{"compound": "AlAsO4", "space_group": "I-4, No. 82", "system": "under biaxial strain of +0.8% in the (001) plane", "method": "HSE06@PBE", "calculated band gap [eV]": 6.4}
{"compound": "InGaAl2O6", "space_group": "Cm", "system": "-3% biaxial strain in the (010) plane", "method": "HSE06@PBE", "calculated band gap [eV]": 4.6}
{"compound": "SnF2", "space_group": "P4_12_12, No. 92", "system": "uniaxial [100] strain of +1.6%, laterally clamped", "method": "DFT-HSE06", "calculated band gap [eV]": 4.3}
{"compound": "CdPSe3", "space_group": "R-3", "system": "+2% biaxial strain in the (0001) plane, other dimensions held", "method": "rev-vdW-DF2", "calculated band gap [eV]": 0.8, "experimental value": "unstrained CdPSe3 (rhombohedral, R-3): band gap = 2.28 eV"}